First-principles data

Task: estimate the HSE06 result for a (112̄0)-oriented surface of ordered AlAs₀.₄Sb₀.₆ (space group R3m) (8.4 Å thick film).
Answer: mean distance to the nearest neighbour 2.543 Å, distance between the film's outermost nuclei 7.229 Å and shortest distance between two atoms 2.420 Å

Task: estimate the r2SCAN result for a neutral Y vacancy in YFe2O4 (space group C2/m) (28-atom cell, from the pure elements).
Answer: formation energy 7.74 eV

Q: What does PBEsol give for CaCu₂As₂ (space group P4/nmm)?
A: The elastic constant C33 is 146.5 GPa, the elastic constant C44 is 44.21 GPa, the Poisson's ratio (Hill average) is 0.330, the longitudinal speed of sound in a polycrystal is 4.742 km/s, the transverse speed of sound in a polycrystal is 2.391 km/s and the elastic Debye temperature is 309.3 K.

Q: What does BEEF-vdW give for a Zn dopant on a Mg site (ZnMg) in Mg₂La₃Au₃Sn (space group Amm2) (1 out of 8) (remark: doubtful: it includes the strain energy of another functional's geometry)?
A: The substitution energy is 0.17 eV.

Task: estimate the r2SCAN+D3(BJ) result for a neutral missing Cs atom (VCs) in Cs₂LuAgCl₆ (space group Fm3̄m) (relative to the pure elements, supercell of 40 atoms).
Answer: formation energy 5.53 eV

Q: What does r2SCAN+D3(BJ) give for a (010)-oriented surface of GaAlAsSb (space group Cm) (8.0 Å thick film)?
A: The density of states within about 0.2 eV of the Fermi level is 0.447 states/eV per atom.

Task: estimate the HSE06+D3(BJ) result for Sb substituting for Po in PoI4 (space group C2/c) (1 in 8).
Answer: calculated widest gap near the Fermi level 1.868 eV and calculated gap between filled and empty levels 0.000 eV

Task: estimate the r2SCAN result for Ba2Ag4Ga3Al (space group C222).
Answer: density of states within about 0.4 eV of the Fermi level 0.563 states/eV per atom

Q: What does TASK give for Cd substituting for In (site 2 of 2) in In2B5N7 (space group Cm) (16.7% Cd) (remark: doubtful: the cells may differ in a second way, such as a distortion that only some of them made, so their differences needn't come from the stated change)?
A: The calculated widest gap near the Fermi level is 1.259 eV.

Q: What does r2SCAN+rVV10 give for the (111) surface of Mn2Rh6B (space group Fm-3m) (4.5 Å film)?
A: The net magnetic moment is 1.14 μB/atom.

Task: estimate the LDA result for the (10-11) surface of Ir2Cu3 (space group R-3m) (9.2 Å film) (remark: doubtful: it includes the strain energy of another functional's geometry).
Answer: surface energy 2.96 J/m2

Q: What does r2SCAN+SOC give for a (100)-oriented surface of Sc₄SbTe₃ (space group I4/mmm) (14.5 Å thick film)?
A: The density of states within about 0.2 eV of the Fermi level is 0.620 states/eV per atom.

Task: estimate the r2SCAN result for MgSc5Cu3Ni3 (space group Imm2).
Answer: mean distance from Ni to its 14 nearest neighbours 2.935 Å

Task: estimate the PBEsol result for MgCdSeTe (space group R3m).
Answer: calculated widest gap near the Fermi level 0.956 eV and calculated gap between filled and empty levels 0.956 eV

Task: estimate the BEEF-vdW result for 3R-NbSe2 (space group R3m).
Answer: density of states within about 0.4 eV of the Fermi level 0.737 states/eV per atom

Task: estimate the r2SCAN result for a (112̄0)-oriented surface of Nb₄B₂SnAs (space group P6̄m2) (5.0 Å thick film).
Answer: mean distance to the nearest neighbour 2.324 Å, distance between the film's outermost nuclei 3.878 Å and shortest distance between two atoms 2.134 Å

Task: estimate the PET-OMat-S+D3(BJ) (machine-learned potential) result for AuAlS₂ (space group Ibam).
Answer: bulk modulus 32 GPa

Q: What does r2SCAN give for a (101)-oriented surface of MoPt₅Cu₄ (space group P4/mmm) (10.9 Å thick film)?
A: The density of states within about 0.2 eV of the Fermi level is 0.710 states/eV per atom.

Q: What does LDA give for Cd₂Ga₈P₈SeS (space group Pm) (remark: doubtful: it includes the strain energy of another functional's geometry)?
A: The energy of mixing from CdGa4P4S and CdGa4P4Se in the R3m structure is 0.153 meV/atom.

Task: estimate the TM result for the (110) surface of Ta4Rh5In (space group P4/mmm) (8.1 Å film) (remark: doubtful: it includes the strain energy of another functional's geometry).
Answer: surface energy 2.79 J/m2

Task: estimate the r2SCAN result for Tl substituting for In (next to 10 In and 2 Y) in YIn7 (space group Fm-3m) (1 in 28).
Answer: substitution energy 0.21 eV

Q: What does r2SCAN give for Hf₆RuIn₂ (space group P6̄2m)?
A: The lattice constant a is 8.133 Å and the lattice constant c is 3.333 Å.

Q: What does PBEsol give for a slab model of the (010) surface of WSi₂C₃ (around 14 Å in thickness, indices relative to the ordered structure's axes)?
A: The density of states within about 0.2 eV of the Fermi level is 0.322 states/eV per atom.

Task: estimate the HSE12 result for antimony selenide (Sb₂Se₃) (space group C2/m).
Answer: calculated band gap 0.58 eV
Measurements on Sb2Se3 (Pnma) find a band gap of 1.2 eV (300 K).

Task: estimate the sX-LDA result for a Zn dopant on an In site (ZnIn) in silver indium selenide (AgInSe₂) (space group R3̄m) (1 out of 7).
Answer: density of states within about 0.4 eV of the Fermi level 0.342 states/eV per atom

Q: What does LDA give for a neutral missing Ba atom (VBa) (site 1 of 2) in Ba₃Nb₂TiO₉ (space group P3̄m1) (30-atom supercell)?
A: The density of states within about 0.4 eV of the Fermi level is 0.176 states/eV per atom.

Q: What does PBEsol give for a (100)-oriented surface of WCo₂Ni (space group I4̄m2) (7.1 Å thick film)?
A: The work function is 4.85 eV.

Q: What does TASK give for a (100)-oriented surface of Fe₂PdNi₂ (space group P4/mbm) (13.5 Å thick film)?
A: The work function is 3.79 eV.

Q: What does r2SCAN+SOC give for a neutral missing Pd atom (VPd) (next to 8 Pd and 4 Zr) in LaZrPd₆ (space group P4/mmm) (relative to the pure elements, supercell of 32 atoms) (remark: doubtful: it includes the strain energy of another functional's geometry)?
A: The formation energy is 2.23 eV.

Task: estimate the HSE06 result for a slab model of the (001) surface of La₂Rh₂Zn (about 12 Å thick, orientation given in the ordered crystal's axes, with cobalt in place of the outermost rhodium).
Answer: calculated band gap 0.00 eV

Task: estimate the r2SCAN result for a Zn dopant on a Ge site (ZnGe) in GeCu₂O₄ (space group C2/c) (1 out of 4).
Answer: net spin moment of the cell 0.001 μB and largest spin moment on one atom 0.535 μB

Task: estimate the PBEsol result for rutile tin dioxide.
Answer: formation energy -1.75 eV/atom
As measured, it has a formation enthalpy of -138.8 kcal/mol (rutile).